Computed values

PBEsol predicts that Ge₂SiN₄ [No. 11] has a shortest interatomic distance of 1.734 Å.
PBEsol predicts that NaLiGa₈ [No. 12] has a shortest interatomic distance of 2.441 Å.
PBEsol gives PtPdSe₄ [No. 14] a shortest interatomic distance of 2.413 Å.
PBEsol predicts that β-GaAlO₃ has a shortest interatomic distance of 1.836 Å.